Computed values

LDA run on Ti6SnSb2 (P-62m, No. 189), (10-10) slab, t_film = 18.6 Å finished: near-Fermi-level density of states (DOS, window half-width ≈ 0.2 eV) = 1.037 states/eV per atom
HSE06 run on SrZrPt2, (110) slab, ~10 Å thick, indexed on the ordered crystal's axes, outermost Sr replaced by Ba finished: near-Fermi-level density of states (DOS, window half-width ≈ 0.2 eV) = 0.417 states/eV per atom
HSE12 run on Co4Ga3Ge (P4/mmm), (110) surface, 6.0 Å film finished: near-Fermi-level density of states (DOS, window half-width ≈ 0.2 eV) = 0.130 states/eV per atom, DOS spin polarization near EF = 64.64 %, maximum spin magnetic moment on a single atom = 1.840 μ_B
MS0 run on ordered Zr0.5Ti0.5Si2 (Pmma, No. 51), (100) slab, t_film = 7.2 Å finished: near-Fermi-level density of states (DOS, window half-width ≈ 0.2 eV) = 0.375 states/eV per atom
r2SCAN run on Ag4Cu (Cmcm, No. 63) finished: near-Fermi-level density of states (DOS, window half-width ≈ 0.2 eV) = 0.251 states/eV per atom
WC run on Sc3NiZn2 (Cmmm, No. 65) finished: near-Fermi-level density of states (DOS, window half-width ≈ 0.2 eV) = 0.731 states/eV per atom
LDA run on AgTlO2 (R-3m, No. 166) finished: near-Fermi-level density of states (DOS, window half-width ≈ 0.2 eV) = 0.253 states/eV per atom, mean Fermi speed = 2.285 10⁵ m/s
r2SCAN run on Nb2CuZn3 (P63/mmc, No. 194), (10-10) slab, t_film = 4.3 Å finished: near-Fermi-level density of states (DOS, window half-width ≈ 0.2 eV) = 0.621 states/eV per atom
PBEsol run on Ir3Ni (Pmmm), (110) surface, 4.4 Å film finished: near-Fermi-level density of states (DOS, window half-width ≈ 0.2 eV) = 1.526 states/eV per atom
HSE06 run on Mn3Rh, (111) slab, thickness ≈ 8 Å, Fe substituted for the outermost Mn (remark: doubtful: the cells may be in different spin or electronic states, so their differences needn't come from the stated change) finished: near-Fermi-level density of states (DOS, window half-width ≈ 0.2 eV) = 0.380 states/eV per atom
LDA run on Ni8ZnSi2 (Immm, No. 71), (001) slab, t_film = 10.6 Å finished: near-Fermi-level density of states (DOS, window half-width ≈ 0.2 eV) = 1.065 states/eV per atom
HSE06 run on BaIn3Bi (I4mm, No. 107), (100) slab, t_film = 9.8 Å (remark: doubtful: the cells may differ in a second way, such as a distortion that only some of them made, so their differences needn't come from the stated change) finished: near-Fermi-level density of states (DOS, window half-width ≈ 0.2 eV) = 0.293 states/eV per atom
HSE03 run on Ti5Te (Cmmm, No. 65), (100) slab, t_film = 8.1 Å finished: near-Fermi-level density of states (DOS, window half-width ≈ 0.2 eV) = 1.045 states/eV per atom
r2SCAN run on Sc2Cu2Bi (P4/mbm, No. 127) finished: near-Fermi-level density of states (DOS, window half-width ≈ 0.2 eV) = 0.376 states/eV per atom
PBEsol run on Co5PdNi6 (Cmmm, No. 65), (010) slab, t_film = 5.2 Å finished: near-Fermi-level density of states (DOS, window half-width ≈ 0.2 eV) = 1.610 states/eV per atom, DOS spin polarization near EF = -78.46 %, maximum spin magnetic moment on a single atom = 2.031 μ_B
HSE06 run on HfPd3, (0001) slab, thickness ≈ 12 Å, Ag substituted for the outermost Pd finished: near-Fermi-level density of states (DOS, window half-width ≈ 0.2 eV) = 0.282 states/eV per atom
LDA run on TiAgCuAl (P4mm) finished: near-Fermi-level density of states (DOS, window half-width ≈ 0.2 eV) = 0.716 states/eV per atom, mean Fermi speed = 3.470 10⁵ m/s
N12-SX run on BaMg3 (Fm-3m, No. 225), (110) slab, t_film = 5.5 Å (remark: doubtful) finished: near-Fermi-level density of states (DOS, window half-width ≈ 0.2 eV) = 0.561 states/eV per atom
HSE06 run on MnNi2Cu (I4/mmm, No. 139), (100) slab, t_film = 7.2 Å finished: near-Fermi-level density of states (DOS, window half-width ≈ 0.2 eV) = 0.314 states/eV per atom, DOS spin polarization near EF = -30.88 %, maximum spin magnetic moment on a single atom = 4.229 μ_B
LDA run on CoNiAs (F-43m, No. 216) finished: near-Fermi-level density of states (DOS, window half-width ≈ 0.2 eV) = 0.794 states/eV per atom, mean Fermi speed = 3.160 10⁵ m/s
r2SCAN+D3(BJ) run on HfTaAg (P4/nmm, No. 129), (001) slab, t_film = 9.6 Å finished: near-Fermi-level density of states (DOS, window half-width ≈ 0.2 eV) = 1.214 states/eV per atom
r2SCAN run on Sr2Pt2Pd2P3 (I-4m2, No. 119), (100) slab, t_film = 4.2 Å finished: near-Fermi-level density of states (DOS, window half-width ≈ 0.2 eV) = 0.548 states/eV per atom
HSE06 run on V5Mo3 (P4/mmm), (110) surface, 6.4 Å film (remark: doubtful) finished: near-Fermi-level density of states (DOS, window half-width ≈ 0.2 eV) = 0.812 states/eV per atom
r2SCAN+D3(BJ) run on Ca2Ga3Al (Cm), (010) surface, 4.5 Å film (remark: doubtful) finished: near-Fermi-level density of states (DOS, window half-width ≈ 0.2 eV) = 0.788 states/eV per atom
r2SCAN+rVV10 run on CoTi2S4 (C2/m, No. 12) finished: near-Fermi-level density of states (DOS, window half-width ≈ 0.2 eV) = 0.582 states/eV per atom
PBEsol run on V8N (P42/mnm, No. 136), (100) slab, t_film = 4.3 Å finished: near-Fermi-level density of states (DOS, window half-width ≈ 0.2 eV) = 1.575 states/eV per atom
HSE12s run on Co2WSi2 (I4/mmm), (100) surface, 5.3 Å film finished: near-Fermi-level density of states (DOS, window half-width ≈ 0.2 eV) = 0.425 states/eV per atom
HSE06 run on Ta2Nb2CN3 (P-3m1), (11-20) surface, 6.1 Å film finished: near-Fermi-level density of states (DOS, window half-width ≈ 0.2 eV) = 0.311 states/eV per atom
PBEsol run on Ag3Sn (I4/mmm, No. 139), (100) slab, t_film = 4.2 Å (remark: doubtful: the k-mesh, or the interpolation on it, may be too coarse) finished: near-Fermi-level density of states (DOS, window half-width ≈ 0.2 eV) = 0.468 states/eV per atom
PBEsol run on LaPdSn2 (Cmcm) finished: near-Fermi-level density of states (DOS, window half-width ≈ 0.2 eV) = 0.459 states/eV per atom
rMS-RPBEl run on PtAg2Cu3 (Pmmm, No. 47), (110) slab, t_film = 6.6 Å finished: near-Fermi-level density of states (DOS, window half-width ≈ 0.2 eV) = 0.347 states/eV per atom
r2SCAN run on TiTaZnC, (11-20) slab, ~9 Å thick, indexed on the ordered crystal's axes, outermost Ti replaced by Zr finished: near-Fermi-level density of states (DOS, window half-width ≈ 0.2 eV) = 0.507 states/eV per atom